{"formula": "orthorhombic La2Co3Ir3Rh4 intermetallic", "sg": "Imm2", "xc": "DFT-r2SCAN", "remark": "doubtful: it includes the strain energy of another functional's geometry", "excess enthalpy over a mechanical mixture of P6/mmm LaIr3Rh2 and P6/mmm LaCo3Rh2 [meV per atom]": 4.362}